Calculated properties

r²SCAN gives Ce<sub>2</sub>N<sub>2</sub>Se in P6<sub>3</sub>/mmc, #194 an energy offset between the first and second valence bands of 0.00 eV.

r²SCAN predicts that Zr<sub>2</sub>TaGe<sub>2</sub> in P4/mbm, #127 has a bulk modulus K of 156 GPa.